First-principles data

triclinic C10H10CaO8S2 (P-1) by r²SCAN+rVV10 => 24 component of the elastic stiffness tensor in Voigt notation 1.8 GPa, 25 component of the elastic stiffness tensor in Voigt notation 2.4 GPa, 26 component of the elastic stiffness tensor in Voigt notation -2.1 GPa, 34 component of the elastic stiffness tensor in Voigt notation 11.8 GPa, 35 component of the elastic stiffness tensor in Voigt notation 0.3 GPa, 36 component of the elastic stiffness tensor in Voigt notation -4.2 GPa
tetragonal NiCoSrSi2 (I-4m2) by DFT (r2SCAN) => 11 component of the elastic stiffness tensor in Voigt notation 199 GPa, 12 component of the elastic stiffness tensor in Voigt notation 25.0 GPa, 13 component of the elastic stiffness tensor in Voigt notation 47.1 GPa, 33 component of the elastic stiffness tensor in Voigt notation 73.1 GPa, 44 component of the elastic stiffness tensor in Voigt notation 75.6 GPa, 66 component of the elastic stiffness tensor in Voigt notation 60.8 GPa
monoclinic PbTiP2O8 (C2/c) by DFT (r2SCAN) => 11 component of the elastic stiffness tensor in Voigt notation 87.4 GPa, 12 component of the elastic stiffness tensor in Voigt notation 47.2 GPa, 13 component of the elastic stiffness tensor in Voigt notation 23.7 GPa, 22 component of the elastic stiffness tensor in Voigt notation 181 GPa, 23 component of the elastic stiffness tensor in Voigt notation 50.9 GPa, 33 component of the elastic stiffness tensor in Voigt notation 98.3 GPa
Zr8Bi2S (C2/m) by DFT (r2SCAN) => 46 component of the elastic stiffness tensor in Voigt notation 3.1 GPa
orthorhombic SmO2H2Cl (Pnma) by DFT (r2SCAN) => 11 component of the elastic stiffness tensor in Voigt notation 84.5 GPa, 12 component of the elastic stiffness tensor in Voigt notation 46.1 GPa, 13 component of the elastic stiffness tensor in Voigt notation 11.8 GPa, 22 component of the elastic stiffness tensor in Voigt notation 146 GPa, 23 component of the elastic stiffness tensor in Voigt notation 53.4 GPa, 33 component of the elastic stiffness tensor in Voigt notation 78.3 GPa
breyite (CaSiO3) by DFT (r2SCAN) => 45 component of the elastic stiffness tensor in Voigt notation 5.7 GPa, 46 component of the elastic stiffness tensor in Voigt notation -4.4 GPa, 56 component of the elastic stiffness tensor in Voigt notation -10.2 GPa
ScIrB4 (Pbam) by DFT (r2SCAN) => 11 component of the elastic stiffness tensor in Voigt notation 485 GPa, 12 component of the elastic stiffness tensor in Voigt notation 147 GPa, 13 component of the elastic stiffness tensor in Voigt notation 128 GPa, 22 component of the elastic stiffness tensor in Voigt notation 482 GPa, 23 component of the elastic stiffness tensor in Voigt notation 131 GPa, 33 component of the elastic stiffness tensor in Voigt notation 459 GPa
cubic Os4NdAs12 (Im-3) by DFT (r2SCAN) => 11 component of the elastic stiffness tensor in Voigt notation 281 GPa, 12 component of the elastic stiffness tensor in Voigt notation 76.6 GPa, 44 component of the elastic stiffness tensor in Voigt notation 80.7 GPa
tetragonal In2Se2S (I4_1md) by r²SCAN+rVV10 => 11 component of the elastic stiffness tensor in Voigt notation 49.5 GPa, 12 component of the elastic stiffness tensor in Voigt notation 10.1 GPa, 13 component of the elastic stiffness tensor in Voigt notation 7.8 GPa, 33 component of the elastic stiffness tensor in Voigt notation 33.4 GPa, 44 component of the elastic stiffness tensor in Voigt notation 11.9 GPa, 66 component of the elastic stiffness tensor in Voigt notation 0.7 GPa
orthorhombic FeScB4 (Pbam) by DFT (r2SCAN) => 44 component of the elastic stiffness tensor in Voigt notation 186 GPa, 55 component of the elastic stiffness tensor in Voigt notation 189 GPa, 66 component of the elastic stiffness tensor in Voigt notation 259 GPa
monoclinic Eu3B2O6 (C2/c) by DFT (r2SCAN) => 46 component of the elastic stiffness tensor in Voigt notation 6.5 GPa
monoclinic ZrSc3O (Cm) by DFT (r2SCAN) => 46 component of the elastic stiffness tensor in Voigt notation 0.6 GPa
monoclinic NbI3 (C2/m) by r²SCAN+rVV10 => 46 component of the elastic stiffness tensor in Voigt notation 0.2 GPa
orthorhombic CuPd2Ba2 (Immm) by DFT (r2SCAN) => 44 component of the elastic stiffness tensor in Voigt notation 13.7 GPa, 55 component of the elastic stiffness tensor in Voigt notation 11.4 GPa, 66 component of the elastic stiffness tensor in Voigt notation 27.8 GPa
TiNb2Mo6 (P-1) by DFT (r2SCAN) => 24 component of the elastic stiffness tensor in Voigt notation 1.7 GPa, 25 component of the elastic stiffness tensor in Voigt notation -19.1 GPa, 26 component of the elastic stiffness tensor in Voigt notation 13.0 GPa, 34 component of the elastic stiffness tensor in Voigt notation 0.3 GPa, 35 component of the elastic stiffness tensor in Voigt notation 20.9 GPa, 36 component of the elastic stiffness tensor in Voigt notation -12.5 GPa
monoclinic PdCoLa2O6 (P2_1/c) by r²SCAN+U => 44 component of the elastic stiffness tensor in Voigt notation 74.5 GPa, 55 component of the elastic stiffness tensor in Voigt notation 61.4 GPa, 66 component of the elastic stiffness tensor in Voigt notation 63.6 GPa, 15 component of the elastic stiffness tensor in Voigt notation 6.8 GPa, 25 component of the elastic stiffness tensor in Voigt notation 2.7 GPa, 35 component of the elastic stiffness tensor in Voigt notation -7.0 GPa
monoclinic C10H8O8Zn (C2/c) by r²SCAN+rVV10 => 46 component of the elastic stiffness tensor in Voigt notation 11.2 GPa
Y3Zn2Al3 (Cmcm) by DFT (r2SCAN) => 44 component of the elastic stiffness tensor in Voigt notation 45.7 GPa, 55 component of the elastic stiffness tensor in Voigt notation 70.9 GPa, 66 component of the elastic stiffness tensor in Voigt notation 59.2 GPa
orthorhombic RhLa (Cmcm) by DFT (r2SCAN) => 44 component of the elastic stiffness tensor in Voigt notation 34.5 GPa, 55 component of the elastic stiffness tensor in Voigt notation 15.2 GPa, 66 component of the elastic stiffness tensor in Voigt notation 16.0 GPa
PbSnO3 (Fd-3m) by DFT (r2SCAN) => 11 component of the elastic stiffness tensor in Voigt notation 207 GPa, 12 component of the elastic stiffness tensor in Voigt notation 102 GPa, 44 component of the elastic stiffness tensor in Voigt notation 62.3 GPa
MnTi5Te10 (P-1) by r²SCAN+rVV10 => 45 component of the elastic stiffness tensor in Voigt notation -1.1 GPa, 46 component of the elastic stiffness tensor in Voigt notation -3.1 GPa, 56 component of the elastic stiffness tensor in Voigt notation 2.5 GPa
hexagonal In3CuPd2Sc3 (P-62m) by DFT (r2SCAN) => 11 component of the elastic stiffness tensor in Voigt notation 176 GPa, 12 component of the elastic stiffness tensor in Voigt notation 74.6 GPa, 13 component of the elastic stiffness tensor in Voigt notation 79.4 GPa, 33 component of the elastic stiffness tensor in Voigt notation 124 GPa, 44 component of the elastic stiffness tensor in Voigt notation 58.0 GPa
orthorhombic EuBrCl (Pnma) by r²SCAN+rVV10 => 11 component of the elastic stiffness tensor in Voigt notation 66.7 GPa, 12 component of the elastic stiffness tensor in Voigt notation 32.2 GPa, 13 component of the elastic stiffness tensor in Voigt notation 27.2 GPa, 22 component of the elastic stiffness tensor in Voigt notation 58.3 GPa, 23 component of the elastic stiffness tensor in Voigt notation 36.2 GPa, 33 component of the elastic stiffness tensor in Voigt notation 74.1 GPa
monoclinic Ti2SbS6 (C2/m) by r²SCAN+rVV10 => 46 component of the elastic stiffness tensor in Voigt notation 25.4 GPa
orthorhombic SnAg2Se3 (Cmc2_1) by r²SCAN+rVV10 => 11 component of the elastic stiffness tensor in Voigt notation 57.7 GPa, 12 component of the elastic stiffness tensor in Voigt notation 42.6 GPa, 13 component of the elastic stiffness tensor in Voigt notation 38.7 GPa, 22 component of the elastic stiffness tensor in Voigt notation 65.1 GPa, 23 component of the elastic stiffness tensor in Voigt notation 41.1 GPa, 33 component of the elastic stiffness tensor in Voigt notation 76.9 GPa
monoclinic C10H16Ag2Br4N4 (P2_1/c) by r²SCAN+rVV10 => 11 component of the elastic stiffness tensor in Voigt notation 25.3 GPa, 12 component of the elastic stiffness tensor in Voigt notation 12.5 GPa, 13 component of the elastic stiffness tensor in Voigt notation 11.8 GPa, 22 component of the elastic stiffness tensor in Voigt notation 21.9 GPa, 23 component of the elastic stiffness tensor in Voigt notation 15.0 GPa, 33 component of the elastic stiffness tensor in Voigt notation 21.7 GPa
triclinic Ti4Ca4O11 (P1) by r²SCAN+U => 45 component of the elastic stiffness tensor in Voigt notation 9.4 GPa, 46 component of the elastic stiffness tensor in Voigt notation -3.9 GPa, 56 component of the elastic stiffness tensor in Voigt notation 0.9 GPa
orthorhombic CrCoO4 (Cmcm) by r²SCAN+U => 44 component of the elastic stiffness tensor in Voigt notation 49.9 GPa, 55 component of the elastic stiffness tensor in Voigt notation 49.3 GPa, 66 component of the elastic stiffness tensor in Voigt notation 42.5 GPa
triclinic CoAgBaF6 (P1) by r²SCAN+U => 24 component of the elastic stiffness tensor in Voigt notation -2.9 GPa, 25 component of the elastic stiffness tensor in Voigt notation 4.4 GPa, 26 component of the elastic stiffness tensor in Voigt notation 1.1 GPa, 34 component of the elastic stiffness tensor in Voigt notation -3.5 GPa, 35 component of the elastic stiffness tensor in Voigt notation -2.9 GPa, 36 component of the elastic stiffness tensor in Voigt notation -1.1 GPa
CsMn(SCN)3 (P21/c) by DFT (r2SCAN) => 11 component of the elastic stiffness tensor in Voigt notation 35.6 GPa, 12 component of the elastic stiffness tensor in Voigt notation 7.7 GPa, 13 component of the elastic stiffness tensor in Voigt notation 7.9 GPa, 22 component of the elastic stiffness tensor in Voigt notation 17.2 GPa, 23 component of the elastic stiffness tensor in Voigt notation 7.6 GPa, 33 component of the elastic stiffness tensor in Voigt notation 28.6 GPa
SiSb (C2/m) by r²SCAN+rVV10 => 11 component of the elastic stiffness tensor in Voigt notation 33.4 GPa, 12 component of the elastic stiffness tensor in Voigt notation 25.8 GPa, 13 component of the elastic stiffness tensor in Voigt notation 13.0 GPa, 22 component of the elastic stiffness tensor in Voigt notation 112 GPa, 23 component of the elastic stiffness tensor in Voigt notation 11.6 GPa, 33 component of the elastic stiffness tensor in Voigt notation 85.8 GPa
phosgenite (Pb2CO3Cl2) by DFT (r2SCAN) => 11 component of the elastic stiffness tensor in Voigt notation 74.2 GPa, 12 component of the elastic stiffness tensor in Voigt notation 41.0 GPa, 13 component of the elastic stiffness tensor in Voigt notation 24.3 GPa, 33 component of the elastic stiffness tensor in Voigt notation 88.5 GPa, 44 component of the elastic stiffness tensor in Voigt notation 11.1 GPa, 66 component of the elastic stiffness tensor in Voigt notation 25.8 GPa